LaScPt2Ge2 (P-3m1), (11-20) surface, 8.7 Å film | WC | mean density of states in a window of roughly ±0.2 eV centred on E_F: 0.567 states/eV per atom